{"compound": "heavily nitrogen-doped 3C-SiC (F-43m, doping concentration 1.8×10²¹ cm⁻³, 3.7% C-site substitution)", "system": "periodically repeated neutral dopants, lattice constants fixed at the undoped r2SCAN values, no SOC", "method": "r²SCAN", "remark": "not checked against measurements", "ε_F − ε_c for the undoped host with a jellium background at matched electron concentration [eV]": 0.712}
{"compound": "palladium silicide", "space_group": "No. 189", "system": "interstitial hydrogen atom (H_i), additional low-energy H_i geometry, neighbours Pd ×3 and Si ×1, nearest pristine-lattice Pd site at 1.66 Å", "method": "r²SCAN+rVV10 on rescaled r²SCAN geometries", "remark": "not checked against measurements", "energy above the r2SCAN ground-state configuration (H coordinated by 4 Pd, ZPE not included) [eV]": 0.03}
{"compound": "aqueous conversion of [Sn(C6H5N3)(H2O)3]²⁺ (distorted seesaw, singlet, ligand bound by 1 ring N, protonated at ring N) to [Sn(C6H5N3)(H2O)4]²⁺ (square pyramidal, singlet, ligand bound by 1 ring N, protonated at ring N)", "system": "balanced by liquid water; ligand, in any protonation state: benzotriazole", "method": "ωB97M-V/SMD//B3LYP-D4 with no outer waters", "remark": "not checked against measurements", "standard Gibbs free energy change at 25 °C [kJ/mol]": 13.4}
{"compound": "SiH2F2 on CsCl-type RuSi(110) terminated by both Ru and Si", "method": "RPBE//rev-vdW-DF2", "remark": "the same calculation in rev-vdW-DF2 missed its lab check; some starts fell apart, so it may be short-lived", "ΔE_ads (negative for stable adsorption) [eV]": -0.94, "formation energy (gas-phase references: HF, SiH4, H2) [eV]": -3.16}
{"compound": "LiNbO3-type lithium tantalate", "system": "sulfur on the oxygen site (SO)", "method": "DD-RSH-CAM", "remark": "a further charge may be stable", "most positive stable charge state [e]": 4, "minimum stable charge q_min [e]": 0.00}
{"compound": "NaCl-type yttrium monosulfide", "method": "HSE", "remark": "not checked against measurements", "ρ₀λ product (constant mean free path approximation) [×10⁻¹⁶ Ω m²]": 10.0}
{"compound": "a-SiO2 (4.1 OH/nm²)", "system": "reaction [C2H3O2]* + Ru(acac)2(CO)2 → [C2H3O2]Ru(acac)2(CO)* + CO (Ru(acac)2(CO)2 = bis(acetylacetonato)dicarbonylruthenium) at a full inhibitor layer of acetic acid (bound by AcOH + OH* → C2H3O2* + H2O; 3.4 per nm²), supercell area of 1.45 nm²", "method": "HSE06-D3(BJ)//r²SCAN+rVV10", "remark": "not checked against measurements; one patch of a glass that a learned potential made; the slab has a lower form", "reaction energy from the separated reactants to the adsorbed products [eV]": 0.33}
{"compound": "amorphous InGaZnO4", "system": "O atom (of a hydroxyl; neighbours Zn at 2.02 Å (which has 5 O), Zn at 2.08 Å (4 O), In at 2.39 Å (6 O); H at 0.979 Å; 0.98 Å from the defect) at interstitial H (charge +1; as a hydroxyl; nearest metals Zn at 2.4 Å, Zn at 2.5 Å, Zn at 2.5 Å, In at 2.7 Å and Ga at 2.9 Å)", "method": "r²SCAN", "remark": "not checked against measurements; a learned potential made the glass; without the cell's charged background, about 0.2 eV higher per unit of positive charge; with the core hole its sign may differ", "O 1s BE shift (initial state only) vs. mean O BE of the defect-free film [eV]": 0.63, "initial-state contribution to the O 1s binding energy shift, referenced to the same atom with no defect present [eV]": 1.13}
{"compound": "zinc blende Al0.67Sc0.33N with Zn on 12.5% of the cation sites and compensating vacancies on 4.17% of the N sites", "system": "stress-free, one quasi-random Al26Sc16Zn6N46 cell", "method": "GGA-PBEsol", "remark": "not checked against measurements", "unit-cell dimension a [Å]": 4.562}
{"compound": "BiAuLi2", "space_group": "No. 216", "system": "r2SCAN-optimized geometry", "method": "HSE06 + Boltzmann transport with a constant relaxation time", "remark": "the same calculation in r2SCAN missed its lab check on Hall coefficients for a constant mean free path; the lattice has imaginary phonons at 295 K in one or more functionals", "initial slope dρ_H/dB of the ordinary Hall resistivity at 295 K (negative if electron-like) [×10⁻¹⁰ m³/C]": -11.4}
{"compound": "gas-phase reaction TiCl4 → TiCl3 + Cl", "method": "a collision-limit estimate on CCSD(T)//PBE0-D3(BJ) with Lindemann falloff", "remark": "not checked against measurements", "upper bound on the rate constant as log10(k/s⁻¹), 300 °C, 100 Pa N2": -17.6}
{"compound": "Si(100)-(2×1), with one F on each dimer atom", "system": "surface F atom (bonded to Ga of the adsorbate; 1.1 Å below the adsorbate-free surface's top heavy atom) beside reacted GaEt3 (split into C4H10FGa (with F from the slab, with no bond to the surface) and C2H5 (on Si)), coverage 0.85 per nm²", "method": "r²SCAN+rVV10", "remark": "other products may be lower", "substrate–adsorbate bond distance d(F–Ga) [Å]": 1.86}